Calculated properties

According to HSE06+D3, Hg3C2H2 in I2_13 has a formation energy of 0.68 eV per atom.
According to r2SCAN+U, NiSrSi2O6 in I4 has a formation energy of -2.74 eV per atom.
At the DFT-r2SCAN level, Ga2Ir2Cs in I4/mmm shows a formation energy of 0.07 eV per atom.
According to DFT-r2SCAN, cobaltic sulfide (Co2S3) in C2/m has a formation energy of -0.38 eV per atom. Experiment gives Co2S3 (phase not stated) a formation enthalpy of -51 kcal/mol (298 K).
At the DFT-PBE level, tungsten monoboride (WB) in P-6m2 shows a formation energy of 0.08 eV per atom. As measured, WB (α, tetragonal Bg α-MoB-type, I41/amd) has a formation enthalpy of -0.326 eV/atom (298 K).
At the DFT-r2SCAN level, PbZnBa in P6_3/mmc shows a formation energy of -0.56 eV per atom.
According to DFT-r2SCAN, zinc metaphosphate (ZnP2O6) in I-42m has a formation energy of -2.19 eV per atom. Experiment gives ZnP2O6 (phase not stated) a formation enthalpy of -497.9 kcal/mol, or -2.399 eV/atom (single crystal, 298.15 K).
According to DFT-r2SCAN, Ir2Ba in Fd-3m has a formation energy of -0.12 eV per atom.
At the r2SCAN+rVV10 level, copper dichloride (CuCl2) in P4_2/mnm shows a formation energy of -0.79 eV per atom. When CuCl2 (C2/m) is measured, the formation enthalpy is -220.1 kJ/mol, or -0.7604 eV/atom (298 K).
According to HSEsol, Mg3Li2Te4 in P-3m1 has a formation energy of -1.04 eV per atom.
According to r2SCAN+rVV10, Hg2CsBr5 in Pmmn has a formation energy of -0.93 eV per atom.
At the r2SCAN+rVV10 level, InGeI3 in Pnma shows a formation energy of -0.39 eV per atom.
At the DFT-r2SCAN level, NbPSe in Immm shows a formation energy of -0.83 eV per atom.
According to DFT-r2SCAN, Pr2Li7C in P2/m has a formation energy of -0.03 eV per atom.
According to DFT-PBE, Ta3C2N in P6_3/mmc has a formation energy of -0.77 eV per atom.
At the r2SCAN+U level, HgMn2O4 in I41/a shows a formation energy of -1.56 eV per atom.